First-principles data

With r²SCAN, we obtain for Pr3Ni6Ga2 [No. 229] an electric field gradient V_zz at Ni of -2.29 ×10²¹ V/m², a Ni quadrupolar asymmetry parameter η_Q of 0.07, a magnitude of C_Q(Ni) of 8.96 MHz, a Ni NQR frequency ν_NQR (highest line) of 4.49 MHz, an electric field gradient V_zz at Ga of 3.29 ×10²¹ V/m² and a Ga quadrupolar asymmetry parameter η_Q of 0.00.

Calculations on ZrTiCN [No. 160] with r²SCAN yield an electric field gradient V_zz at Zr of 0.02 ×10²¹ V/m², an electric field gradient V_zz at Ti of 0.02 ×10²¹ V/m², an electric field gradient V_zz at C of 0.07 ×10²¹ V/m², a C quadrupolar asymmetry parameter η_Q of 0.00, an electric field gradient V_zz at N of -0.30 ×10²¹ V/m² and a N quadrupolar asymmetry parameter η_Q of 0.00.